{"formula": "NaCl-type AgF", "xc": "revPBE", "mean Fermi velocity [10⁵ m/s]": 2.130}
{"formula": "CoNiSnSi", "sg": "No. 99", "xc": "LDA", "mean Fermi velocity [10⁵ m/s]": 3.536}
{"formula": "Pt₂AuAg", "sg": "No. 10", "xc": "PBEsol", "remark": "doubtful", "mean Fermi velocity [10⁵ m/s]": 6.227}
{"formula": "ordered Si₀.₅Sn₀.₅", "sg": "No. 164", "xc": "PBE", "remark": "doubtful", "mean Fermi velocity [10⁵ m/s]": 4.190}
{"formula": "AgCuAl₂", "sg": "No. 160", "case": "+2% (112̄0) biaxial strain", "xc": "PBE", "remark": "doubtful", "mean Fermi velocity [10⁵ m/s]": 8.102}
{"formula": "RuRh", "sg": "No. 166", "case": "(112̄0) plane strained biaxially by -2.25%, remaining dimensions unchanged", "xc": "PBEsol", "mean Fermi velocity [10⁵ m/s]": 6.361}
{"formula": "RhCu", "sg": "No. 194", "case": "constrained to the CoCu lattice", "xc": "r2SCAN+rVV10", "mean Fermi velocity [10⁵ m/s]": 3.897, "largest spin moment on one atom [μB]": 0.388}
{"formula": "HfSi", "sg": "Pm-3m", "xc": "PBEsol", "remark": "doubtful", "mean Fermi velocity [10⁵ m/s]": 3.143}
{"formula": "AgIn", "sg": "No. 221", "xc": "r2SCAN", "remark": "doubtful", "mean Fermi velocity [10⁵ m/s]": 12.80}
{"formula": "FeCoPdNi", "sg": "No. 47", "xc": "RPBE", "remark": "doubtful", "mean Fermi velocity [10⁵ m/s]": 3.365}
{"formula": "L21 Ru₂FeSi", "xc": "LDA", "mean Fermi velocity [10⁵ m/s]": 2.798, "spin polarisation near the Fermi level [%]": 10.23, "largest spin moment on one atom [μB]": 2.534, "expt.": "ordered moment = 3.7 μB (Heusler, L21/B2, for Fe, 4.2 K)"}
{"formula": "anti-CdI2-type Ta₂C", "case": "-1% (0001) biaxial strain", "xc": "MS2", "remark": "doubtful", "mean Fermi velocity [10⁵ m/s]": 4.218}
{"formula": "AuAlO2", "sg": "P3m1", "xc": "r2SCAN", "mean Fermi velocity [10⁵ m/s]": 1.477}
{"formula": "TaN", "sg": "P63/mmc", "xc": "rev-vdW-DF2", "remark": "doubtful", "mean Fermi velocity [10⁵ m/s]": 4.109}
{"formula": "alpha′-Ag₃In", "case": "-0.8% (111) biaxial strain", "xc": "WC", "mean Fermi velocity [10⁵ m/s]": 11.74}
{"formula": "NiCu", "sg": "No. 65", "xc": "revPBE", "mean Fermi velocity [10⁵ m/s]": 3.307}
{"formula": "Ge₂Si", "sg": "No. 139", "xc": "rev-vdW-DF2", "mean Fermi velocity [10⁵ m/s]": 11.02}
{"formula": "Na₃Sb", "sg": "No. 25", "case": "constrained to the Ag₃Sb lattice", "xc": "WC", "mean Fermi velocity [10⁵ m/s]": 7.405}
{"formula": "rock-salt SnP", "sg": "Fm-3m", "xc": "PBEsol", "mean Fermi velocity [10⁵ m/s]": 13.62, "shear modulus (Hill average) [GPa]": 46.18, "Young's modulus (Hill average) [GPa]": 116.8, "elastic constant C11 [GPa]": 185.4, "elastic constant C12 [GPa]": 31.47, "elastic constant C44 [GPa]": 32.38}
{"formula": "tetragonal TiH₂", "xc": "LAK", "remark": "doubtful", "mean Fermi velocity [10⁵ m/s]": 2.745}
{"formula": "B2 TiRu", "xc": "PBEsol", "remark": "doubtful", "mean Fermi velocity [10⁵ m/s]": 6.649}
{"formula": "L12 TiNi₃", "sg": "No. 221", "xc": "r2SCAN", "mean Fermi velocity [10⁵ m/s]": 2.986, "shear modulus (Hill average) [GPa]": 109.9, "Young's modulus (Hill average) [GPa]": 281.9, "elastic constant C11 [GPa]": 323.9, "elastic constant C12 [GPa]": 162.3, "elastic constant C44 [GPa]": 135.0}
{"formula": "Ag₂InSn", "sg": "No. 187", "xc": "r2SCAN", "remark": "doubtful", "mean Fermi velocity [10⁵ m/s]": 9.844}
{"formula": "TlGaBi₂", "sg": "No. 123", "xc": "r2SCAN", "remark": "doubtful", "mean Fermi velocity [10⁵ m/s]": 6.910}
{"formula": "CuIn", "sg": "No. 123", "xc": "PBEsol", "remark": "doubtful", "mean Fermi velocity [10⁵ m/s]": 10.55}
{"formula": "AgScO₂", "sg": "No. 123", "xc": "LDA", "mean Fermi velocity [10⁵ m/s]": 2.200}
{"formula": "TaVP2", "sg": "Imm2", "xc": "PBE", "mean Fermi velocity [10⁵ m/s]": 2.561}
{"formula": "AuSbSe₂", "sg": "No. 99", "xc": "PBE+D3(BJ)", "mean Fermi velocity [10⁵ m/s]": 9.436}
{"formula": "CdSnSe2", "sg": "P4mm", "xc": "PBE", "mean Fermi velocity [10⁵ m/s]": 4.127}
{"formula": "ordered Hg₀.₇₅Zn₀.₂₅", "sg": "No. 225", "xc": "PBEsol", "remark": "doubtful", "mean Fermi velocity [10⁵ m/s]": 13.14}
{"formula": "PtCdSeTe", "sg": "No. 123", "case": "constrained to the PtGeSeTe lattice", "xc": "r2SCAN", "remark": "doubtful", "mean Fermi velocity [10⁵ m/s]": 10.09}
{"formula": "ordered Al₀.₅Ga₀.₅Bi", "sg": "No. 115", "xc": "PBE", "remark": "doubtful", "mean Fermi velocity [10⁵ m/s]": 6.178}